First-principles data

We ran r2SCAN on Ta3AsTe3 (P6_3/m) and found that its ω_p is 1.74 eV, its root-mean-square Fermi velocity is 3.47 ×10⁵ m/s, its resistivity–mean free path product (ρλ) is 57.9 ×10⁻¹⁶ Ω m², its min. plasma freq. is 1.42 eV, its largest principal plasma frequency is 2.25 eV and its ρ × λ (best axis) is 34.5 ×10⁻¹⁶ Ω m².
We ran r2SCAN on Ti3V2As3 (titanium vanadium arsenide) (P6_3/mcm) and found that its magnitude of e²qQ/h at the V site is 2.83 MHz, its highest V NQR frequency is 0.606 MHz, its principal EFG component V_zz at the As site is 5.48 ×10²¹ V/m², its quadrupole asymmetry parameter for arsenic is 0.31, its magnitude of e²qQ/h at the As site is 41.2 MHz and its highest As NQR frequency is 20.9 MHz.